We ran r2SCAN on TiTaWAl (F4̄3m) and found that its lattice parameter along the a axis is 6.396 angstrom, its calculated density is 11.16 g/cm^3 and its average nearest-neighbour interatomic distance is 2.770 angstrom.